Simulation summary

Compound, Symmetry, Method, Result
Fe3Pt6Cu, #11, r²SCAN, electronic density of states N(E_F) with SO coupling 0.62 per eV per atom; cohesive energy per atom with spin-orbit coupling (SOC) 5.12 eV/atom
Ti5Ru6Sn, Immm, r²SCAN, electronic density of states N(E_F) with SO coupling 0.12 per eV per atom
C14H12Ag2N2O4, #15, r2SCAN+rVV10, mean Bader charge on silver atoms 0.62 e; mean Bader charge on carbon atoms 0.39 e; mean Bader charge on oxygen atoms -1.23 e; mean Bader charge on nitrogen atoms -1.30 e; mean Bader charge on hydrogen atoms 0.07 e
Zr3In7, #12, r²SCAN, volume 22.2 Å³ per atom
NaLiMnSe2, #156, r²SCAN, m_e* (DOS) 4.5 m_0; effective density of states in the conduction band at 300 K 2.4e+20 cm^-3; gap to the next-higher conduction band in the same spin channel 0.11 eV; valence-band hole effective mass 3.0 m_0; density of states effective mass of holes 3.0 m_0; effective density of states in the valence band at 300 K 1.3e+20 cm^-3
Au2SnSb, Pmmm, r²SCAN, N_5d(E_F) of Au in states/(eV·Au atom) 0.11; N_5s(E_F) of Sn in states/(eV·Sn atom) 0.060; N_5p(E_F) of Sn in states/(eV·Sn atom) 0.62; N_5s(E_F) of Sb in states/(eV·Sb atom) 0.043; N_5p(E_F) of Sb in states/(eV·Sb atom) 0.59
Ti4Au3Sn2, #12, r²SCAN, volume 18.0 Å³ per atom
Nd2Ni5B4, #12, r²SCAN, absorption cross section per unit volume of a small sphere in water from 400 to 700 nm 17 μm²/μm³; absorption cross section per unit volume of a small sphere in water from 700 to 1350 nm 5.2 μm²/μm³